With transition-state theory on HSE06-D3(BJ)//r2SCAN+rVV10, we obtain for bis(ethylcyclopentadienyl)ruthenium adsorbed on a full inhibitor layer of benzotriazole (bound by benzotriazole + NH2* → C6H4N3* + NH3; 3.4 per nm²) on NH₂/NH-terminated amorphous Si₃N₄ (4.3 NH₂/nm², 4.3 NH/nm²) (supercell area of 1.16 nm²) (remark: not checked against measurements; one patch of a glass that a learned potential made; the slab has a lower form; with estimated vibrations) an Arrhenius activation energy E_a,des for desorption of the intact molecule, T = 250 °C of 0.63 eV, a log10 of the molecular desorption rate constant in s⁻¹ at 150 °C of 10.7 and a log10 of the molecular desorption rate constant in s⁻¹ at 250 °C of 12.2.
Calculations on (benzene)(1,3-cyclohexadiene)ruthenium adsorbed on a full inhibitor layer of aniline (bound by aniline → C6H6N* + ½ H2; 1.9 per nm²) on bare Ru(0001) (1.57 nm² cell) with transition-state theory on optB88-vdW//r2SCAN+rVV10 (remark: not checked against measurements; with estimated vibrations) yield an Arrhenius activation energy E_a,des for desorption of the intact molecule, T = 250 °C of 0.99 eV, a log10 of the molecular desorption rate constant in s⁻¹ at 150 °C of 6.1, a log10 of the molecular desorption rate constant in s⁻¹ at 250 °C of 8.4 and a log10 of the molecular desorption rate constant in s⁻¹ at 350 °C of 9.9.
Calculations on PH3 adsorbed on dried a-SiO₂ with strained, exposed Si sites and 1.4 free OH/nm² (supercell area of 1.45 nm²) with transition-state theory on r2SCAN+rVV10 (remark: not checked against measurements; one patch of a glass that a learned potential made; the slab has a lower form) yield an Arrhenius activation energy E_a,des for desorption of the intact molecule, T = 250 °C of 0.52 eV, a log10 of the desorption prefactor of the molecularly adsorbed species in s⁻¹ at 250 °C of 15.6, a log10 of the molecular desorption rate constant in s⁻¹ at 150 °C of 9.3, a log10 of the molecular desorption rate constant in s⁻¹ at 250 °C of 10.6, a log10 of the molecular desorption rate constant in s⁻¹ at 350 °C of 11.3 and a log10 of the molecular desorption rate constant in s⁻¹ at 450 °C of 11.9.
Calculations on trimethylaluminium adsorbed on a full inhibitor layer of aniline (bound by aniline → C6H6N* + ½ H2; 2.0 per nm²) on clean W(110) (supercell area of 1.48 nm²) with transition-state theory on r2SCAN+rVV10 (remark: not checked against measurements; with estimated vibrations) yield an Arrhenius activation energy E_a,des for desorption of the intact molecule, T = 250 °C of 1.51 eV, a log10 of the desorption prefactor of the molecularly adsorbed species in s⁻¹ at 250 °C of 19.3, a log10 of the molecular desorption rate constant in s⁻¹ at 150 °C of 1.3, a log10 of the molecular desorption rate constant in s⁻¹ at 250 °C of 4.8 and a log10 of the molecular desorption rate constant in s⁻¹ at 350 °C of 7.1.
With transition-state theory on rev-vdW-DF2//r2SCAN+rVV10, we obtain for MoOCl4 adsorbed on amorphous Al2O3 with 7.2 OH per nm² (1.11 nm² cell) (remark: not checked against measurements; includes a surface proton's move; one patch of a glass that a learned potential made; the slab has a lower form) an Arrhenius activation energy E_a,des for desorption of the intact molecule, T = 250 °C of 1.17 eV, a log10 of the molecular desorption rate constant in s⁻¹ at 150 °C of 3.8, a log10 of the molecular desorption rate constant in s⁻¹ at 250 °C of 6.5, a log10 of the molecular desorption rate constant in s⁻¹ at 350 °C of 8.3 and a log10 of the molecular desorption rate constant in s⁻¹ at 450 °C of 9.6.